Computed values

r2SCAN gives orthorhombic Cr1 Ru5 (Cmmm) a density of states within about 0.2 eV of the Fermi level of 1.155 states/eV per atom.
r2SCAN gives tetragonal Cu1 Ge1 Sn2 Sr1 (I4mm) a density of states within about 0.2 eV of the Fermi level of 0.224 states/eV per atom.
r2SCAN gives L12 PdCu3 (under uniaxial strain of +1% in the [001] direction) a density of states within about 0.2 eV of the Fermi level of 0.363 states/eV per atom, a mean Fermi velocity of 7.298 10⁵ m/s, an energy relative to the unstrained cell of 0.370 meV/atom and a uniaxial stress, positive in tension of 1.042 GPa.
AM05 gives rhombohedral Al1 Bi2 O6 Ru1 (R-3m) (at the lattice parameters of Bi2RuFeO6) a density of states within about 0.2 eV of the Fermi level of 0.350 states/eV per atom, a spin polarisation near the Fermi level of -86.52 % and a largest spin moment on one atom of 0.764 μB.
AM05 gives tetragonal Nb1 Se2 (P4_2/mnm) a density of states within about 0.2 eV of the Fermi level of 0.581 states/eV per atom.
r2SCAN+rVV10 predicts that trigonal As1 Pb1 (P-3m1) has a density of states within about 0.2 eV of the Fermi level of 0.275 states/eV per atom, a mean Fermi velocity of 6.785 10⁵ m/s and an energy relative to the C2/m structure of 139.4 meV/atom.
PBEsol gives orthorhombic Al2 Ta1 (Fddd) a density of states within about 0.2 eV of the Fermi level of 0.993 states/eV per atom and an energy relative to the P6422 structure of -23.23 meV/atom.
r2SCAN predicts that rhombohedral Ag1 Pt1 Sr2 (R3m) has a density of states within about 0.2 eV of the Fermi level of 0.638 states/eV per atom.